Calculated properties

We ran HSE on O-deficient site (V_O) with added F close to the a-HfO$_2$/a-Al$_2$O$_3$ interface (a-HfO$_2$ side of interface 1, d = 5.5 Å) (remark: one site in one model; a lower structure may be missing; includes a wider rearrangement of the stack; not checked against measurements) and found that its binding energy (positive if bound) relative to interstitial F 5.2 Å into the amorphous HfO$_2$, Fermi level at the VBM of amorphous HfO$_2$ is 1.07 eV and its binding energy relative to interstitial F 5.2 Å into amorphous HfO$_2$, bound positive, midgap Fermi level of amorphous HfO$_2$ is 1.07 eV.